Computed values

compound; space group; method; result
SrInBr2Cl; P2_1/m; r²SCAN+rVV10; "magnitude of CQ(In) 72.1 MHz; highest In NQR frequency 11.4 MHz; Cl-site Vzz -0.86 ×10²¹ V/m²; (Vxx − Vyy)/Vzz at the Cl site 0.64; magnitude of CQ(Cl) 1.71 MHz; highest Cl NQR frequency 0.911 MHz"
CsRbNpCl6; P-31c; r²SCAN+U; "magnitude of CQ(Rb) 11.5 MHz; highest Rb NQR frequency 5.73 MHz; Cl-site Vzz 5.23 ×10²¹ V/m²; (Vxx − Vyy)/Vzz at the Cl site 0.33; magnitude of CQ(Cl) 10.3 MHz; highest Cl NQR frequency 5.26 MHz"
NbNi9Sb2; P4/mmm; DFT-r2SCAN; "magnitude of CQ(Sb) 33.3 MHz; highest Sb NQR frequency 9.99 MHz"
Bi2PaMoO8; Cmmm; DFT-r2SCAN; "magnitude of CQ(Mo) 11.0 MHz; highest Mo NQR frequency 3.26 MHz"